First-principles data

- bare m-HfO2(-111) surface, surface Hf atom (bonded to 6 O, and to N of the adsorbate; 0.8 Å below the adsorbate-free surface's top heavy atom) beside the adsorbed product of the step SiH(NMe2)3 → SiH(NMe2)2* + NMe2*, adsorbed at a surface density of 0.76 × 10¹⁴ per cm²: HSE06 ΔSCF on r2SCAN+rVV10 geometries (remark: its lab check passed, but had no case like this; the product may have lower forms; less sure for a transition metal in a compound) core-level Hf 4f7/2 binding-energy shift (relative to the substrate's own line) -0.21 eV